DFT results

Q: What does r2SCAN molecular dynamics give for a PKA on the Al sublattice of AlN (aluminium nitride) [#186] (B4 (wurtzite) structure, knock-on atom with 4 bonds to N, 192-atom box at 0 K, knock-on direction [-0.51 0.89 -0.38 -1], 42° from aiming at a first neighbour, N atom at forward distance 4.3 Å and lateral offset 0.5 Å, one simulation with 51.4 eV initial kinetic energy)?
A: The PKA kinetic energy at t = 35.64 fs is 4.90 eV, the PKA kinetic energy at t = 54.31 fs is 1.02 eV, the PKA kinetic energy at t = 81.29 fs is 0.22 eV, the PKA kinetic energy at t = 120.12 fs is 0.64 eV, the PKA kinetic energy at t = 181.94 fs is 0.85 eV and the PKA kinetic energy at t = 271.56 fs is 0.05 eV.